With PBEsol+DMFT, we obtain for FeRh2In (Fm-3m) a long-time d-shell moment in the paramagnet (maximum over sites) of 3.045 μB and a largest equal-time local magnetic moment of any d shell of 3.157 μB.
With PBEsol+DMFT, we obtain for the (10-10) surface plane of La2Fe3 (P-3m1) (10.5 Å thick layer) a long-time d-shell moment in the paramagnet (maximum over sites) of 1.588 μB and a largest equal-time local magnetic moment of any d shell of 2.262 μB.
Calculations on As incorporated on the Sn sublattice (12-fold site) in Mn3Sn2Se2 (R-3m) (on 1 of 8 sublattice sites) with PBEsol+DMFT yield a long-time d-shell moment in the paramagnet (maximum over sites) of 2.341 μB and a largest equal-time local magnetic moment of any d shell of 2.837 μB.
With PBEsol+DMFT, we obtain for Cr3WMo2C6 (P3m1) a long-time d-shell moment in the paramagnet (maximum over sites) of 0.111 μB and a largest equal-time local magnetic moment of any d shell of 1.847 μB.
With PBEsol+DMFT, we obtain for Al incorporated on the Si sublattice in ErCo2Si2 (I4/mmm) (25% Al doping) a long-time d-shell moment in the paramagnet (maximum over sites) of 0.086 μB and a largest equal-time local magnetic moment of any d shell of 1.367 μB.
Calculations on Ni4CuAg2 (Cmcm) with PBEsol+DMFT yield a long-time d-shell moment in the paramagnet (maximum over sites) of 0.361 μB, a largest equal-time local magnetic moment of any d shell of 1.022 μB and a quasiparticle mass enhancement of 2.469.
With PBEsol+DMFT, we obtain for the (100) surface plane of MnCo3 (I4/mmm) (3.5 Å thick layer) a long-time d-shell moment in the paramagnet (maximum over sites) of 3.901 μB and a largest equal-time local magnetic moment of any d shell of 3.986 μB.
Calculations on Au substituting for Rh (next to 4 Ni and 8 Rh) in Rh3Ni2 (I4/mmm) (1 in 15) with PBEsol+DMFT yield a long-time d-shell moment in the paramagnet (maximum over sites) of 0.228 μB and a largest equal-time local magnetic moment of any d shell of 1.301 μB.
With PBEsol+DMFT, we obtain for Pb incorporated on the Sb sublattice (site 1 of 2) in MnCoSb (Fm-3m) (on 1 of 8 sublattice sites) a long-time d-shell moment in the paramagnet (maximum over sites) of 3.764 μB and a largest equal-time local magnetic moment of any d shell of 3.868 μB.
Calculations on W2MoSiC4 (P3m1) with PBEsol+DMFT yield a long-time d-shell moment in the paramagnet (maximum over sites) of 0.202 μB and a largest equal-time local magnetic moment of any d shell of 1.766 μB.
With PBEsol+DMFT, we obtain for Os incorporated on the Fe sublattice (13-fold site) in Fe5Al8 (I-43m) (on 1 of 10 sublattice sites) a long-time d-shell moment in the paramagnet (maximum over sites) of 1.725 μB and a largest equal-time local magnetic moment of any d shell of 2.227 μB.
Calculations on a neutral Cr monovacancy (site 2 of 2) in CaCr2HfO6 (R3) (40-atom supercell) with PBEsol+DMFT yield a long-time d-shell moment in the paramagnet (maximum over sites) of 2.907 μB and a largest equal-time local magnetic moment of any d shell of 3.057 μB.
Calculations on a neutral W-on-Nb antisite defect in TaNbW2C3 (R3m) (28-atom supercell) with PBEsol+DMFT yield a long-time d-shell moment in the paramagnet (maximum over sites) of 0.117 μB and a largest equal-time local magnetic moment of any d shell of 1.687 μB.
With PBEsol+DMFT, we obtain for FeGa4In (I4/mcm) a long-time d-shell moment in the paramagnet (maximum over sites) of 0.899 μB, a largest equal-time local magnetic moment of any d shell of 1.903 μB and a quasiparticle mass enhancement of 1.723.
Calculations on the (110) surface plane of TiMnIrGe (F-43m) (6.3 Å thick layer) with PBEsol+DMFT yield a long-time d-shell moment in the paramagnet (maximum over sites) of 3.028 μB and a largest equal-time local magnetic moment of any d shell of 3.295 μB.
Calculations on Pd incorporated on the Ni sublattice in wolframite-type NiWO4 (12.5% Pd doping) with PBEsol+DMFT (remark: not the ground state) yield a long-time d-shell moment in the paramagnet (maximum over sites) of 1.859 μB and a largest equal-time local magnetic moment of any d shell of 1.901 μB.
Calculations on a neutral Hf monovacancy in HfTiN2 (P63/mmc) (32-atom supercell) with PBEsol+DMFT yield a long-time d-shell moment in the paramagnet (maximum over sites) of 0.121 μB and a largest equal-time local magnetic moment of any d shell of 1.438 μB.
Calculations on MnCr2GeS6 (R3) with PBEsol+DMFT yield a long-time d-shell moment in the paramagnet (maximum over sites) of 4.624 μB and a largest equal-time local magnetic moment of any d shell of 4.666 μB.
Calculations on Si incorporated on the C sublattice in TiMnGaC (P-6m2) (on 1 of 8 sublattice sites) with PBEsol+DMFT yield a long-time d-shell moment in the paramagnet (maximum over sites) of 2.030 μB and a largest equal-time local magnetic moment of any d shell of 2.716 μB.
Calculations on Zn substituting for Mn in YMn2Pd9 (P4/mmm) (1 in 4) with PBEsol+DMFT (remark: not the ground state) yield a long-time d-shell moment in the paramagnet (maximum over sites) of 4.167 μB and a largest equal-time local magnetic moment of any d shell of 4.243 μB.
With PBEsol+DMFT, we obtain for Nb2VS6 (P-31m) a long-time d-shell moment in the paramagnet (maximum over sites) of 1.330 μB, a largest equal-time local magnetic moment of any d shell of 2.138 μB and a quasiparticle mass enhancement of 2.094.
With PBEsol+DMFT, we obtain for a neutral Ir monovacancy in Fe3Ir (R-3m) (32-atom supercell) a long-time d-shell moment in the paramagnet (maximum over sites) of 2.394 μB and a largest equal-time local magnetic moment of any d shell of 2.706 μB.
Calculations on SrCuW2O8 (P-1) with PBEsol+DMFT yield a long-time d-shell moment in the paramagnet (maximum over sites) of 0.865 μB and a largest equal-time local magnetic moment of any d shell of 0.948 μB.
With PBEsol+DMFT, we obtain for a (110) film of Mg2Sc2MnS6 (about 10 Å thick (on the ordered crystal's own axes), with O for the outermost S) a long-time d-shell moment in the paramagnet (maximum over sites) of 4.775 μB and a largest equal-time local magnetic moment of any d shell of 4.799 μB.